First-principles data

When the Sn$_3$Ni$_{20}$B$_6$ (110) surface (Fm$\bar{3}$m, no. 225) (spin-unpolarized) is calculated with DFT (r2SCAN), the workfunction is 4.79 eV.

We ran DFT (r2SCAN) on the CoWThSi$_2$ (311) surface (Cccm, no. 66) and found that its workfunction is 4.03 eV.

We ran DFT (r2SCAN) on the (001) surface of BaLa2Ru2Ge2O (P4/nmm) and found that its workfunction is 2.32 eV.

When the (11-22) surface of AlB2-type MgB2 (P6/mmm) is calculated with DFT (r2SCAN), the workfunction is 3.82 eV.

We ran DFT (r2SCAN) on the Al$_{10}$Sr$_3$Si$_2$ (101) surface (I4/mmm, no. 139) and found that its workfunction is 3.47 eV.

We ran r²SCAN+rVV10 on the (001) surface of Lu2Pd (I4/mmm) and found that its workfunction is 3.55 eV.

When the Co$_2$Fe$_3$B$_2$ (111) surface (Cmmm, no. 65) is calculated with DFT (r2SCAN), the workfunction is 5.03 eV.

We ran DFT (PBEsol) on the (001) surface of ZrIn (Cmcm) and found that its workfunction is 3.97 eV.

We ran DFT (r2SCAN) on the Ga$_2$Ti$_3$Mg$_2$C$_2$ (0001) surface (P$\bar{3}$m1, no. 164) and found that its workfunction is 3.94 eV.

When the Nb$_2$RhO$_6$ (100) surface (P4$_2$/mnm, no. 136) is calculated with DFT (r2SCAN), the workfunction is 5.47 eV.

When the (001) surface of Rh4Al3Sn2 (I4/mmm) is calculated with DFT (r2SCAN), the workfunction is 4.90 eV.

When the In$_3$Sc$_8$Ca$_3$S$_{16}$ (0001) surface (P6$_3$/mmc, no. 194) is calculated with r²SCAN+rVV10, the workfunction is 3.68 eV.

When the IrGe (011) surface (Pnma, no. 62) is calculated with DFT (r2SCAN), the workfunction is 4.74 eV.

When the Al$_2$Lu$_2$S$_2$F$_7$ (001) surface (I4/mmm, no. 139) is calculated with DFT (r2SCAN), the workfunction is 1.76 eV.

We ran DFT (r2SCAN) on the (100) surface of Cu3Se2S (Cmcm) and found that its workfunction is 5.50 eV.

When the HgAgHf$_6$ (211) surface (Pm$\bar{3}$, no. 200) is calculated with r²SCAN+rVV10, the workfunction is 3.85 eV.

When the ZrGeSb (001) surface (P4/nmm, no. 129) is calculated with DFT (PBEsol), the workfunction is 4.77 eV.

When the TaTi$_3$O$_3$N (110) surface (Amm2, no. 38) is calculated with DFT (r2SCAN), the workfunction is 3.76 eV.

When the (103) surface of ScFe2Si2 (I4/mmm) is calculated with DFT (r2SCAN), the workfunction is 4.14 eV.

When the γ''-Ni$_3$Nb (110) surface (I4/mmm, no. 139) (spin-unpolarized) is calculated with DFT (r2SCAN), the workfunction is 4.58 eV.

We ran DFT (r2SCAN) on the ScBaS$_2$ (10$\bar{1}$4) surface (R$\bar{3}$m, no. 166) and found that its workfunction is 1.94 eV.

When the PtSi$_2$ (110) surface (Cmce, no. 64) is calculated with DFT (r2SCAN), the workfunction is 4.84 eV.

We ran DFT (r2SCAN) on the Fe$_2$GeAs (100) surface (P2$_1$/c, no. 14) and found that its workfunction is 4.96 eV.

We ran DFT (r2SCAN) on the Sc$_6$C$_4$O (20$\bar{1}$) surface (C2/m, no. 12) and found that its workfunction is 2.54 eV.